Simulation summary

Ba3Zr2O7 in the Ruddlesden-Popper structure, (001) film at -2% biaxial strain, space group Ccce, the ideal Ruddlesden-Popper cell's axes a ≤ b / PBEsol on r2SCAN+rVV10 geometries (remark: this method missed its lab check) / optical permittivity along a: 4.70 / optical permittivity along b: 4.70 / optical permittivity along c: 4.71
added oxygen atom in amorphous Ta4N, mean over cells, without zero-point energy / RPBE on rescaled r2SCAN geometries (remark: not checked against measurements; a most stable site has a host atom moved to another place, and a lower one may have been missed; for H in metallic glasses such barriers are mostly above the measured ones; a learned potential made the glass) / activation energy of diffusion: 1.86 eV
low-density non-crystalline InGaZnO4 (mass density 5.53 g/cm³), O atom (bonded to 2 Ga and 1 Zn; 2.62 Å from the defect) at interstitial H (charge -1; as H on metal; nearest metals Ga at 1.7 Å, Ga at 2.0 Å, Zn at 2.9 Å, Ga at 2.9 Å and Ga at 3.4 Å) / HSE06 on r2SCAN geometries (remark: such values missed their lab check; a learned potential made the glass; usually not the lowest form at this charge; includes a lasting rearrangement of the glass) / quadrupole coupling C_Q of ¹⁷O: 4.89 MHz
the gas-phase dissociative electron attachment e⁻ + MoCl(CO)2 → Mo(CO)2⁻ + Cl / r2SCAN-D4//ωB97X-D3(BJ) (remark: not checked against measurements; a ground state's spin is unsure) / thermochemical threshold energy at 0 K: 2.93 eV
electron-impact fragmentation of Al(CF3)2 gas into the positive ion Al(CF3)⁺ and the negative ion CF3⁻ / ωB97M-V//ωB97X-D3(BJ) (remark: not checked against measurements) / thermochemical threshold energy at 0 K: 8.31 eV
adlayer of Cp on Mo/Si-terminated tetragonal MoSi2(110), 1.25 nm² cell / rev-vdW-DF2 / work function (3.2 per nm²): 4.00 eV / mean Bader charge per adsorbate (3.2 per nm²): -0.79 e / work function (4.0 per nm²): 4.61 eV / mean Bader charge per adsorbate (4.0 per nm²): -0.54 e / work function (4.8 per nm²): 4.68 eV / mean Bader charge per adsorbate (4.8 per nm²): -0.50 e
dehydrated a-SiO2 (1.4 free OH nm⁻², strained and exposed Si), methylsilane adsorbed, 1.45 nm² cell / HSE06-D3(BJ)//r2SCAN+rVV10 (remark: not checked against measurements; one patch of a glass that a learned potential made; the slab has a lower form) / molecular adsorption energy (negative if bound): -0.52 eV
Si2N2O (amorphous), one triplet O2 molecule / r2SCAN+rVV10 (remark: not checked against measurements; a learned potential made the glass; the search can miss sites where the gas takes an electron or reacts) / solution energy at the lowest site (from the free gas, negative if bound, median over 5 cells): -0.03 eV / solution energy at the lowest site with zero-point energy (from the free gas, negative if bound, median over 5 cells): 0.01 eV
monolayer WSe2 with an adsorbed Fe_5 cluster, lowest flat-lying form / r2SCAN+rVV10 / shortest Fe-Fe distance within the cluster: 2.29 Å / shortest distance to a surface Se atom: 2.48 Å / net Bader charge on the cluster: 0.85 e / net Hirshfeld spin moment on the cluster: 16.3 μB / adhesion energy against the free cluster frozen in this shape (positive if bound): 2.66 eV
substitutional Cl at the Si site 2.1 Å below the Sc-terminated ScSi(010) surface, axes c < a < b / RPBE on rescaled rev-vdW-DF2 geometries (remark: the same calculation in rev-vdW-DF2 missed its lab check on pure metals; run without spin, though it may be magnetic; reference state: run without spin, though it may be magnetic) / segregation energy (from the like site 5.4 Å deep, negative if this site is favored): -0.25 eV
WOCl4 bound to hydroxylated α-Al2O3(0001), areal density of bridging OH 15.3/nm², coverage 0.73 per nm², intact / r2SCAN+rVV10 (remark: not checked against measurements; a bond of the surface opens) / adsorption energy (negative if bound): -1.09 eV
wurtzite aluminum nitride, H interstitial (H_i), charge 0, spin 1/2, about C3v symmetry, nucleus: Al with 4 N at 1.88 to 1.90 Å, 3.69 Å from the atom with the most spin, mean of 3 alike / PBEsol on HSE06 geometries (remark: this charge is never the stable one) / quadrupole coupling eQVzz/h of ²⁷Al: 1.79 MHz / net spin on the atom (in its Voronoi cell): 0.004 electrons
a-In2O3, In atom (bonded to 6 O; to 5 O without the defect; 3.42 Å from the defect) at interstitial H (charge -1; as H on metal; nearest metals In at 1.7 Å, In at 2.0 Å, In at 3.0 Å, In at 3.1 Å and In at 3.1 Å) / r²SCAN (remark: not checked against measurements; a learned potential made the glass; usually not the lowest form at this charge; includes a lasting rearrangement of the glass; without the cell's charged background, about 0.2 eV higher per unit of positive charge; with the core hole its sign may differ) / initial-state In 1s binding-energy shift (relative to its element's mean in the defect-free film): -0.38 eV / initial-state In 1s binding-energy shift (relative to the same atom without the defect): -0.37 eV
Ti(CH3CH(CH3)O)4 adsorbed on Si-terminated C54-TiSi2(111) precovered with 8.8 Si per nm², 1.82 nm² cell / r2SCAN+rVV10//rev-vdW-DF2 (remark: the same calculation in rev-vdW-DF2 missed its lab check on clean surfaces; the search may have missed a lower arrangement of the layer; it binds differently on the clean surface) / change in adsorption energy from the clean surface (positive if weaker): 0.11 eV
a-Al2O3/a-InGaZnO4 stack, O atom (bonded to 1 H at 0.97 Å, 1 Al at 1.94 Å, 1 Cu at 2.09 Å and 1 Ga at 2.10 Å; bonded to the added H and Cu; 0.7 Å into the amorphous InGaZnO4 from the interface) at Cu on Ga's site with added H (charge 0; spin moment 1 μB; 1.6 Å into the amorphous InGaZnO4 from the interface) in a stack / r2SCAN ΔSCF on HSE06 geometries (remark: atoms' shifts narrowly missed their lab check; one small model of the interface; the mean of any spin-split line) / core-level O 1s binding-energy shift (relative to the mean line inside the amorphous InGaZnO4 without the defect): 1.36 eV
polar orthorhombic (Pca21) ZrO2 with Ni on 6.25% of the cation sites and compensating vacancies on 3.12% of the O sites, stress-free, one quasi-random Zr30Ni2O62 cell, uniform polarization reversal through the tetragonal structure / r²SCAN (remark: not checked against measurements) / switching barrier: 22.4 meV per formula unit / energy of the reversed state relative to the start, with the dopants left in place: 2.7 meV per formula unit / spontaneous polarization (half the charge switched along c): 42.7 μC/cm²